Calculated properties

Within PBEsol on r²SCAN geometries, dissolved V in RhAl in Pm-3m (rich limits set by the pure elements or spontaneous vacancies, ignoring other compounds) (remark: the same calculation in r2SCAN missed its lab check) is found to have an equilibrium Ea for Al-vacancy-assisted diffusion from the ground-state site, Rh-rich of 2.88 eV and an equilibrium activation energy for diffusion by the Al vacancy mechanism, relative to its most stable site (Al-rich limit) of 6.29 eV.

Dissolved K in AuAl2 in Fm-3m (rich limits set by the pure elements or spontaneous vacancies, ignoring other compounds) was studied in RPBE on r²SCAN geometries (remark: the same calculation in r2SCAN missed its lab check; may not be converged with the cell's size; this route is in doubt), where its equilibrium Ea for Al-vacancy-assisted diffusion from the ground-state site, Au-rich equals 0.64 eV and its equilibrium activation energy for diffusion by the Al vacancy mechanism, relative to its most stable site (Al-rich limit) equals 1.27 eV.

Within PBEsol on r²SCAN geometries, Be impurity in platinum dialuminide (PtAl2) in Fm-3m, No. 225 (element-rich limits at μi = μi(pure element) or where a vacancy formation energy reaches zero, other compounds neglected) (remark: the same calculation in r2SCAN missed its lab check) is found to have an equilibrium Ea for Al-vacancy-assisted diffusion from the ground-state site, Pt-rich of 2.07 eV and an equilibrium activation energy for diffusion by the Al vacancy mechanism, relative to its most stable site (Al-rich limit) of 4.48 eV.

Within PBEsol on r²SCAN geometries, Ca impurity in scandium trialuminide (Al3Sc) in Pm-3m, No. 221 (element-rich limits at μi = μi(pure element) or where a vacancy formation energy reaches zero, other compounds neglected) (remark: the same calculation in r2SCAN missed its lab check) is found to have an equilibrium activation energy for diffusion by the Al vacancy mechanism, relative to its most stable site (Al-rich limit) of 5.04 eV and an equilibrium Ea for Al-vacancy-assisted diffusion from the ground-state site, Sc-rich of 1.89 eV.

Ir impurity in Ni2Al3 in P-3m1, No. 164 (element-rich limits at μi = μi(pure element) or where a vacancy formation energy reaches zero, other compounds neglected) was studied in RPBE on r²SCAN geometries (remark: the same calculation in r2SCAN missed its lab check; this route is in doubt), where its equilibrium Ea for Al-vacancy-assisted diffusion from the ground-state site, Ni-rich equals 3.43 eV and its equilibrium activation energy for diffusion by the Al vacancy mechanism, relative to its most stable site (Al-rich limit) equals 6.90 eV.

Re impurity in copper dialuminide (CuAl2) in I4/mcm, No. 140 (element-rich limits at μi = μi(pure element) or where a vacancy formation energy reaches zero, other compounds neglected) was studied in PBEsol on r²SCAN geometries (remark: the same calculation in r2SCAN missed its lab check), where its equilibrium Ea for Al-vacancy-assisted diffusion from the ground-state site, Cu-rich equals 2.59 eV and its equilibrium activation energy for diffusion by the Al vacancy mechanism, relative to its most stable site (Al-rich limit) equals 3.64 eV.